O-vacancy defect close to the Al2O3-on-InAs(001) interface (InAs termination: In), 5.6 Å into the amorphous Al2O3 from interface 2, the lower cation-terminated (001) face of InAs against Al2O3, at a site bonded to 2 Al | r2SCAN (remark: one site in one model; shallow levels aren't counted; includes a wider rearrangement of the stack; a lower structure may be missing) | charge state stable throughout the band gap of InAs 2 e